First-principles data

When a Ga atom (bonded to 4 O; to 5 O without the defect; 3.41 Å from the defect) at interstitial H (charge +1; as a hydroxyl; nearest metals In at 2.7 Å, In at 2.7 Å, In at 2.8 Å, In at 3.2 Å and Ga at 3.4 Å) in amorphous phase of In-Ga-Zn-O with 2:1:1 cation stoichiometry is calculated with LAK on r2SCAN geometries (remark: such values missed their lab check; a learned potential made the glass), the ⁷¹Ga quadrupolar coupling constant C_Q is 11.8 MHz.
We ran HSE06 on r2SCAN geometries on a Ga atom (bonded to 4 O; 2.39 Å from the defect) at interstitial H (charge +1; as a hydroxyl; nearest metals Ga at 2.4 Å, Ga at 2.5 Å, Ga at 2.7 Å, Ga at 3.1 Å and Ga at 3.3 Å) in amorphous Ga2O3 (remark: such values missed their lab check; a learned potential made the glass; includes a lasting rearrangement of the glass) and found that its ⁷¹Ga quadrupolar coupling constant C_Q is 32.7 MHz.
We ran HSE06 on r2SCAN geometries on a Ga atom (bonded to 4 O; 2.95 Å from the defect) at an O vacancy holding one H (charge +1; as H on metal; the missing O was bonded to 2 Ga and 1 Zn; nearest metals Ga at 1.7 Å, Zn at 1.9 Å, Ga at 2.1 Å, Ga at 2.9 Å and In at 3.5 Å) in amorphous phase of In-Ga-Zn-O with 1:3:2 cation stoichiometry (remark: such values missed their lab check; a learned potential made the glass) and found that its ⁷¹Ga quadrupolar coupling constant C_Q is 11.0 MHz.
We ran HSE06 on r2SCAN geometries on a Ga atom (bonded to 5 O; to 4 O without the defect; 3.17 Å from the defect) at an O vacancy (charge 0; the missing O was bonded to 2 Ga and 1 Zn; nearest metals Ga at 1.1 Å, Zn at 2.1 Å, Ga at 2.8 Å, Ga at 3.0 Å and Ga at 3.2 Å) in amorphous InGaZnO4 (remark: such values missed their lab check; a learned potential made the glass) and found that its ⁷¹Ga quadrupolar coupling constant C_Q is -12.9 MHz.
We ran HSE06 on r2SCAN geometries on a Ga atom (neighbours O at 1.84, 1.89, 1.96, 2.00 and 2.03 Å; nearest metal Ga at 3.07 Å; 2.43 Å from the defect) at interstitial H (charge +1; as a hydroxyl; nearest metals Ga at 2.3 Å, Ga at 2.4 Å, Ga at 2.5 Å, Ga at 2.8 Å and Ga at 3.4 Å) in amorphous In-Ga oxide (In:Ga = 1:5) (remark: such values missed their lab check; a learned potential made the glass; includes a lasting rearrangement of the glass) and found that its ⁷¹Ga quadrupolar coupling constant C_Q is -18.6 MHz and its EFG asymmetry parameter η is 0.64.
We ran LAK on r2SCAN geometries on a Ga atom (bonded to 5 O; 2.36 Å from the defect) at interstitial H (charge -1; as a hydroxyl; nearest metals Ga at 2.4 Å, Zn at 2.4 Å, Zn at 2.7 Å, Zn at 3.1 Å and Zn at 3.2 Å) in amorphous Ga-Zn mixed oxide with a molar Ga-to-Zn ratio of 1:1 (remark: such values missed their lab check; a learned potential made the glass; metals trap two of the electrons, and in HSE06 such forms are almost never as stable as charge +1; includes a lasting rearrangement of the glass) and found that its ⁷¹Ga quadrupolar coupling constant C_Q is -15.8 MHz.
When a Ga atom (neighbours O at 1.87, 1.95, 1.95 and 1.98 Å; H at 1.72 Å; nearest metal Zn at 2.90 Å; 1.72 Å from the defect) at interstitial H (charge -1; as H on metal; nearest metals Ga at 1.7 Å, In at 1.9 Å, Zn at 2.7 Å, In at 3.1 Å and Zn at 3.2 Å) in amorphous phase of In-Ga-Zn-O with 1:1:2 cation stoichiometry is calculated with HSE06 on r2SCAN geometries (remark: such values missed their lab check; a learned potential made the glass; usually not the lowest form at this charge), the ⁷¹Ga quadrupolar coupling constant C_Q is 16.8 MHz and the EFG asymmetry parameter η is 0.48.
We ran LAK on r2SCAN geometries on a Ga atom (bonded to 5 O; 3.21 Å from the defect) at an O vacancy holding two H (charge +2; as one H on metal and a hydroxyl; the missing O was bonded to 1 In and 2 Ga; nearest metals In at 2.0 Å, Ga at 2.2 Å, Ga at 2.2 Å, Ga at 3.2 Å and In at 3.3 Å) in amorphous In-Ga mixed oxide with a molar In-to-Ga ratio of 1:1 (remark: such values missed their lab check; a learned potential made the glass; the structure isn't a minimum in HSE06) and found that its ⁷¹Ga quadrupolar coupling constant C_Q is 16.0 MHz.
When a Ga atom (bonded to 5 O; 3.97 Å from the defect) at an O vacancy holding two H (charge 0; as two H on metals; the missing O was bonded to 4 Ga; nearest metals Ga at 1.6 Å, Ga at 2.1 Å, Ga at 2.3 Å, Ga at 2.3 Å and Ga at 3.2 Å) in amorphous In-Ga mixed oxide with a molar In-to-Ga ratio of 1:2 is calculated with LAK on r2SCAN geometries (remark: such values missed their lab check; a learned potential made the glass), the ⁷¹Ga quadrupolar coupling constant C_Q is -18.5 MHz.
When a Ga atom (bonded to 4 O; 3.49 Å from the defect) at an O vacancy holding two H (charge +2; as one H on metal and a hydroxyl; the missing O was bonded to 2 In, 1 Ga and 1 Zn; nearest metals In at 2.1 Å, Zn at 2.2 Å, In at 2.2 Å, Ga at 2.4 Å and Ga at 3.7 Å) in amorphous phase of In-Ga-Zn-O with 10:1:1 cation stoichiometry is calculated with r²SCAN (remark: such values missed their lab check; a learned potential made the glass), the ⁷¹Ga quadrupolar coupling constant C_Q is -13.4 MHz and the EFG asymmetry parameter η is 0.86.
When a Ga atom (bonded to 4 O at 1.82 to 1.88 Å) (the lower in coupling of 2 such) in amorphous Ga-Zn mixed oxide with a molar Ga-to-Zn ratio of 5:1 (defect-free, quenched sample 1) is calculated with r2SCAN with semicore states (remark: such values missed their lab check; a learned potential made the glass), the ⁷¹Ga quadrupolar coupling constant C_Q is 12.1 MHz.